Simulation summary

the actinium iron oxide AcFeO3 in Pm-3m was studied in HSE06, where its calculated band gap equals 3.7 eV.
the nickel titanium oxide Ni15Ti4O24 in P-3m1 was studied in HSE06, where its calculated least direct gap equals 2.86 eV.
Within r2SCAN, the gadolinium lutetium oxide Gd5Lu3O12 in I212121 is found to have an electrons per atom (filled shells, Lu 4f) of 14, a band centre from the valence band top (filled shells, Lu 4f) of -1.68 eV, an electrons per atom (filled shells, O 2p) of 4.9 and a band centre from the valence band top (filled shells, O 2p) of -1.78 eV.
Within r²SCAN+rVV10, K2CaZr(C2O4)4·8H2O in I-4 is found to have a density of 2.12 g/cm³.
the potassium titanium bromide K3TiBr7 in Cm was studied in r²SCAN+rVV10 shifted to the HSE06 gap, where its refractive index at long wavelengths equals 1.98, its electronic permittivity equals 3.90, its refractive index at 589 nm equals 2.53, its birefringence at long wavelengths equals 0.134, its birefringence at 589 nm equals 1.131 and its onset of direct absorption at 1 per μm equals 2.04 eV.
Within r²SCAN+rVV10, Sn3La8Te4S in R-3m is found to have a reflectance (450 nm) of 32 %, a reflectance (550 nm) of 36 %, a reflectance (633 nm) of 35 % and a reflectance (650 nm) of 35 %.
HgTlPF6 in Cm was studied in r²SCAN+rVV10 shifted to the HSE06 gap, where its refractive index at 589 nm (along c) equals 1.75, its refractive index at 589 nm (along b) equals 2.00 and its refractive index at 589 nm (along a) equals 2.10.
the Sr-Ca-Au-Zn compound Sr2CaAu4Zn3 in P-4m2 was studied in r2SCAN, where its reflectance (450 nm) equals 65 %, its reflectance (550 nm) equals 66 %, its reflectance (633 nm) equals 67 % and its reflectance (650 nm) equals 67 %.
the strontium yttrium silver selenide SrYAgSe3 in Pnma was studied in r²SCAN+rVV10, where its distance to the next valence band equals 0.00 eV.
the thallium mercury uranium bromide Tl2HgUBr6 in P1 was studied in r²SCAN+U, where its hole mass (at 8° from [01−1]) equals 1.8 m_e, its hole mass (at 20° from a) equals 7.5 m_e and its hole mass (at 16° from [1−1−1]) equals 13 m_e.
Na4BaCu3F12 in Im-3 was studied in HSE06, where its calculated least direct gap equals 5.93 eV.
the strontium silver arsenide SrAg3As2 in C2/m was studied in r2SCAN, where its resistivity times mean free path along worst axis equals 91.6 ×10⁻¹⁶ Ω m².